Simulation summary

Formula, Case, Functional, Remark, Energy difference between the polarities (polarized up minus down) [J/m²]
wurtzite Al0.67Sc0.33N(0001) film sandwiched between two Mo(110) electrodes under short-circuit boundary conditions, "8 cation planes thick, ordered alloy with zigzag chains of the rarer cation, bcc Mo strained to fit the film, single domain, with Mg in place of all the outermost cations at its top interface", PBEsol with a finer k-mesh on r2SCAN+rVV10 geometries, not checked against measurements; an interface reacted, 0.82